{"formula": "gallium nitride", "case": "W substitutional on Ga, charge +1, spin 1, about C3v symmetry, nucleus: W with 4 N at 1.98 to 2.03 Å, part of the defect and with the most spin", "xc": "HSE06 hybrid DFT", "remark": "transition-metal guests' couplings missed their lab check; much of the isotropic part may be the PAW potential's error; the PAW potential made test molecules' isotropic parts too large; the orbital term is left out, and may be large; the isotropic part lacks core polarization; in a test radical the isotropic part was over 25% off the all-electron value", "principal ¹⁸³W hyperfine coupling constant (smallest in magnitude) [MHz]": -111, "tungsten-183 principal hyperfine parameter (middle by magnitude) [MHz]": -127, "largest-magnitude principal value of the ¹⁸³W hyperfine tensor [MHz]": -127}